Zn4GaAl5S12 in P1, (10-1)-oriented surface
functional: r²SCAN
surface energy: 0.61 J/m2

Ni2In2Ga in P-3m1, (01-12)-oriented surface, no spin
functional: PBEsol
surface energy: 1.23 J/m2